Compound & Symmetry & Method & Result \\
\hline
NaI·H$_2$O & Pmma & r²SCAN+rVV10 & nearest neighbours (O–H) 0.98 Å; nearest neighbours (Na–O) 2.35 Å; nearest neighbours (H–I) 2.61 Å \\
Sr$_2$Au$_4$SnSb$_3$ & P$\bar{4}$m2 & r²SCAN+rVV10 & calculated band gap 0.00 eV \\
Hf$_2$NbFe$_8$Al & R3m & r2SCAN & site moments (Nb) -0.84 μB; site moments (Al) -0.12 μB \\
hexagonal close-packed Ni & - & r2SCAN & electrons per atom (filled shells, Ni 3d) 8.8; band centre from the Fermi level (filled shells, Ni 3d) -2.31 eV \\
Na$_3$PuV$_2$S$_6$ & C2/m & HSE06 & calculated band gap 0.89 eV \\
NiPdGe2 & Pmn21 & r2SCAN & colour CIELAB (L*) 80; colour CIELAB (a*) 0.00; colour CIELAB (b*) 4; colour CIELAB (C*) 4 \\
RbLiCdSe$_2$ & I$\bar{4}$m2 & r²SCAN+rVV10 shifted to the HSE06 gap & refractive index at long wavelengths 2.21; electronic permittivity 4.87; refractive index at 589 nm 2.35; birefringence at long wavelengths 0.006; birefringence at 589 nm 0.008; onset of direct absorption at 1 per μm 2.57 eV \\
Mg$_3$Pd$_{12}$Sb & P4/mmm & r2SCAN & states at the Fermi level 0.74 per eV per atom \\
BaAg$_2$Cl$_8$ & I422 & r²SCAN+rVV10 & energy above hull 69 meV/atom; cohesive energy 2.84 eV/atom; density 3.43 g/cm³ \\
Sr$_2$FeHfO$_6$ & Fm$\bar{3}$m & r²SCAN+U & states at the Fermi level 0.13 per eV per atom \\
Ta$_2$OTe$_4$Br$_{10}$ & P$\bar{1}$ & r²SCAN+rVV10 & calculated least direct gap 1.11 eV; calculated band gap with spin-orbit coupling 0.97 eV \\
DyPSe₄ & No. 2 & r²SCAN+rVV10 & hole mass (at 4° from the normal to the ac plane) 0.88 m_e; hole mass (at 8° from c) 1.8 m_e; hole mass (at 9° from the normal to the bc plane) 4.5 m_e \\